DFT results

Q: What does r²SCAN+rVV10 give for RhCo2Al4 (R-3m, #166)?
A: The density of states N(E) averaged over approximately EF ± 0.4 eV is 0.560 states/eV per atom.

Q: What does hybrid DFT (HSE06) give for NbW3Ni4Ge4 (Pm, #6)?
A: The density of states N(E) averaged over approximately EF ± 0.4 eV is 0.296 states/eV per atom.

Q: What does MS-PBEl give for the neutral Fe vacancy in Fe2Pt (Fd-3m, #227) (24-atom cell)?
A: The density of states N(E) averaged over approximately EF ± 0.4 eV is 0.582 states/eV per atom, the near-EF spin polarization is -40.52 %, the net spin magnetic moment per cell is 44.94 Bohr magnetons and the largest single-site spin moment (m_max) is 2.934 Bohr magnetons.

Task: estimate the DFT-LDA result for neutral F at an interstitial site in IrCoPbO6 (P312, #149) (27-atom cell).
Answer: density of states N(E) averaged over approximately EF ± 0.4 eV 0.597 states/eV per atom

Task: estimate the DFT (PBEsol) result for Cu substituting for Pt (site 2 of 2) in MgScPt4Si2 (Amm2) (1 in 12).
Answer: density of states N(E) averaged over approximately EF ± 0.4 eV 0.300 states/eV per atom

Task: estimate the BEEF-vdW result for Mg2LaSi2 (P4/mmm, #123).
Answer: density of states N(E) averaged over approximately EF ± 0.4 eV 0.361 states/eV per atom

Q: What does r²SCAN+SOC give for the neutral S vacancy in Zr4C2SbS (P-6m2, #187) (32-atom cell)?
A: The density of states N(E) averaged over approximately EF ± 0.4 eV is 0.397 states/eV per atom.

Q: What does DFT (r2SCAN) give for In6Al5GeP10Sb2 (Cm, #8) (close pair)?
A: The density of states N(E) averaged over approximately EF ± 0.4 eV is 0.111 states/eV per atom.

Task: estimate the DFT (PBEsol) result for Al-site Ag in NiAs-type aluminum monophosphide (1 in 24).
Answer: density of states N(E) averaged over approximately EF ± 0.4 eV 0.240 states/eV per atom

Task: estimate the DFT (r2SCAN) result for La-site Ca in La2AgF8 (C2/m, #12) (1 in 6).
Answer: density of states N(E) averaged over approximately EF ± 0.4 eV 0.201 states/eV per atom

Q: What does r²SCAN+D3(BJ) give for Ag-site Zn (next to 5 Ag and 7 Pt) in Pt7Ag5 (P2/m, #10) (1 in 10)?
A: The density of states N(E) averaged over approximately EF ± 0.4 eV is 0.745 states/eV per atom.

Task: estimate the HISS result for Ru7CoAl8 (Cmmm, #65).
Answer: density of states N(E) averaged over approximately EF ± 0.4 eV 0.491 states/eV per atom

Q: What does hybrid DFT (HSE06) give for Rh-site Fe in V6RhCu (Pm-3, #200) (1 in 4)?
A: The density of states N(E) averaged over approximately EF ± 0.4 eV is 0.661 states/eV per atom.

Q: What does DFT (PBEsol) give for the neutral Sn vacancy (10-fold site) in MgYSn2 (I-42m, #121) (32-atom cell)?
A: The density of states N(E) averaged over approximately EF ± 0.4 eV is 0.373 states/eV per atom.

Q: What does BEEF-vdW give for Ru-site Cu (site 2 of 3) in Ru5Rh2Al7 (P2/m, #10) (1 in 10)?
A: The density of states N(E) averaged over approximately EF ± 0.4 eV is 0.539 states/eV per atom.

Task: estimate the DFT (r2SCAN) result for Ni-site Cr in B2 nickel monoaluminide (6.25% Cr).
Answer: density of states N(E) averaged over approximately EF ± 0.4 eV 0.431 states/eV per atom, near-EF spin polarization -8.93 %, net spin magnetic moment per cell 3.751 Bohr magnetons and largest single-site spin moment (m_max) 3.057 Bohr magnetons

Task: estimate the SCAN result for Ta3W13 (Amm2).
Answer: density of states N(E) averaged over approximately EF ± 0.4 eV 0.375 states/eV per atom

Task: estimate the DFT (PBEsol) result for Al-site Sn in Cr3Al (Pm-3n, #223) (1 in 8).
Answer: density of states N(E) averaged over approximately EF ± 0.4 eV 0.682 states/eV per atom

Q: What does HSE12 give for Hf-site Mo in Ba2YHfO6 (Fm-3m, #225) (1 in 4)?
A: The density of states N(E) averaged over approximately EF ± 0.4 eV is 0.157 states/eV per atom, the near-EF spin polarization is -90.41 %, the net spin magnetic moment per cell is 2 Bohr magnetons and the largest single-site spin moment (m_max) is 0.157 Bohr magnetons.

Q: What does DFT (r2SCAN) give for neutral antisite Ir on the Al sublattice (next to 8 Rh) in IrRh2Al3 (P4/mmm, #123) (24-atom cell)?
A: The density of states N(E) averaged over approximately EF ± 0.4 eV is 0.389 states/eV per atom.

Task: estimate the optB88-vdW result for P-site Se (site 3 of 4) in Hf4Ni3P8 (P-4m2, #115) (12.5% Se).
Answer: density of states N(E) averaged over approximately EF ± 0.4 eV 0.392 states/eV per atom

Task: estimate the rSCAN result for Ru6Al5P (C2/m, #12).
Answer: density of states N(E) averaged over approximately EF ± 0.4 eV 0.550 states/eV per atom

Q: What does DFT (PBEsol) give for La2MnIr3Si4 (P-4m2)?
A: The density of states N(E) averaged over approximately EF ± 0.4 eV is 0.693 states/eV per atom, the near-EF spin polarization is -14.33 % and the largest single-site spin moment (m_max) is 2.243 Bohr magnetons.

Task: estimate the DFT (PBEsol) result for Zr4NbCN4 (R3m, #160) (remark: doubtful: it relaxed to a cell whose proportions differ from the given one's by over 8%).
Answer: density of states N(E) averaged over approximately EF ± 0.4 eV 0.347 states/eV per atom

Task: estimate the DFT (r2SCAN) result for Pt-site Cu (site 2 of 3) in Sr2Pt4Zn3Al (P-4m2, #115) (25% Cu).
Answer: density of states N(E) averaged over approximately EF ± 0.4 eV 0.390 states/eV per atom

Task: estimate the DFT (r2SCAN) result for BaLa2Cu (P-3m1, #164).
Answer: density of states N(E) averaged over approximately EF ± 0.4 eV 1.664 states/eV per atom

Q: What does vdW-DF3-opt1 give for Ga-site Ge in ScIrGa (Pnma, #62) (1 in 8)?
A: The density of states N(E) averaged over approximately EF ± 0.4 eV is 0.528 states/eV per atom.

Task: estimate the hybrid DFT (HSE06) result for V substituting for Nb in Nb2In (I4/mmm) (1 in 18).
Answer: density of states N(E) averaged over approximately EF ± 0.4 eV 0.564 states/eV per atom

Task: estimate the DFT (r2SCAN) result for C-site B in CaFeCoC2 (I-4m2, #119) (25% B).
Answer: density of states N(E) averaged over approximately EF ± 0.4 eV 0.370 states/eV per atom

Task: estimate the hybrid DFT (HSE06) result for the neutral Zn vacancy (site 1 of 2) in MgIr4Zn2Ga (P4/mmm, #123) (32-atom cell).
Answer: density of states N(E) averaged over approximately EF ± 0.4 eV 0.371 states/eV per atom

Task: estimate the AM05 result for P-site Sb (6-fold site) in MgV6P4 (P-6m2, #187) (1 in 12).
Answer: density of states N(E) averaged over approximately EF ± 0.4 eV 0.840 states/eV per atom

Task: estimate the DFT (r2SCAN) result for BaCa3Ir (R-3m).
Answer: density of states N(E) averaged over approximately EF ± 0.4 eV 0.721 states/eV per atom